Simulation summary

amorphous SiO2 with 4.1 OH/nm², H2O adsorbed on a full inhibitor layer of butyl(dimethylamino)dimethylsilane (bound by SiMe2(nBu)(NMe2) + H* → SiC6H15* + C2H7N; 2.1 per nm²), 1.45 nm² supercell; r2SCAN+rVV10 (remark: one patch of a glass that a learned potential made; the slab has a lower form); Δμ per cell on adsorption (positive for positive end outward): -0.02 e Å; zero-point vibrational energy correction to E_ads: 0.13 eV; entropy change upon adsorption within the harmonic approximation, T = 250 °C, p = 1 bar: -158 J/(mol K)
amorphous HfO2 with 6.7 OH/nm², reaction [C3H4F3S]* + HfCl4 → Cl* + [C3H4F3S]HfCl3 at a full inhibitor layer of CF3C2H4SH (bound by CF3C2H4SH + OH* → C3H4SF3* + H2O; 3.3 per nm²), less one molecule per cell,, 1.19 nm² supercell; HSE06-D3(BJ)//r2SCAN+rVV10 (remark: not checked against measurements; from a constrained structure, not a true saddle; one patch of a glass that a learned potential made; the constraint may raise the top; the products lie above the transition state); E_TS − E(separated reactants): 0.12 eV
pristine TiN(100), Co(CO)3(NO) adsorbed on a full inhibitor layer of butanethiol (bound by BuSH → C4H9S* + ½ H2; 5.6 per nm²), less one molecule per cell,, 1.78 nm² supercell; optB88-vdW//r2SCAN+rVV10 (remark: not checked against measurements; its electronic state is in doubt; the reference layer relaxed to a lower form); molecular adsorption energy, E(surface + molecule) − E(surface) − E(molecule): -0.50 eV
bare W(110), reaction AlEt3 → C6H14Al* + H* (by C-H scission; AlEt3 = triethylaluminium) at a full inhibitor layer of butanethiol (bound by BuSH → C4H9S* + ½ H2; 6.1 per nm²), less one molecule per cell,, 1.48 nm² cell; optB88-vdW//r2SCAN+rVV10 (remark: not checked against measurements; from a constrained structure, not a true saddle; the inhibitors move aside, over an unknown barrier; the reference layer relaxed to a lower form; the top may be a constrained point on the way into the layer); E_TS − E(separated reactants): 0.71 eV; transition-state energy difference between the inhibited and uninhibited surfaces (inhibited − uninhibited, each at its best site): 2.45 eV
clean Cu(111) surface, reaction Ru(EtCp)(dmpd) → Ru(dmpd)* + EtCp* (Ru(EtCp)(dmpd) = (2,4-dimethylpentadienyl)(ethylcyclopentadienyl)ruthenium) at a full inhibitor layer of butanethiol (bound by BuSH → C4H9S* + ½ H2; 6.1 per nm²), less one molecule per cell,, 10 Pa gas pressure, 1.48 nm² cell; transition-state theory on optB88-vdW//r2SCAN+rVV10 (remark: not checked against measurements; a surface atom is drawn up, over an unknown barrier; from a constrained structure, not a true saddle; its electronic state is in doubt; the final products' energy is unknown; with estimated vibrations); log10 of the site-normalized net reaction rate in s⁻¹ at 150 °C, with competing channels neglected: -40.1; log10 of the site-normalized net reaction rate in s⁻¹ at 250 °C, with competing channels neglected: -32.7; log10 of the site-normalized net reaction rate in s⁻¹ at 350 °C, with competing channels neglected: -27.6
clean Ru(0001) surface, reaction Ru(tmm)(CO)3 → C7H5O3Ru* + H* (by C-H scission; Ru(tmm)(CO)3 = tricarbonyl(trimethylenemethane)ruthenium) at a full inhibitor layer of butanoic acid (bound by nPrCOOH → C4H7O2* + ½ H2; 6.3 per nm²), less one molecule per cell,, 10 Pa gas pressure, 1.57 nm² cell; transition-state theory on rev-vdW-DF2//r2SCAN+rVV10 (remark: not checked against measurements; assumes that the H is carried off; from a constrained structure, not a true saddle; the inhibitors move aside, over an unknown barrier; the top may be a constrained point on the way into the layer; with estimated vibrations); log10 of the site-normalized net reaction rate in s⁻¹ at 150 °C, with competing channels neglected: -25.1; log10 of the site-normalized net reaction rate in s⁻¹ at 250 °C, with competing channels neglected: -20.6; log10 of the site-normalized net reaction rate in s⁻¹ at 350 °C, with competing channels neglected: -17.6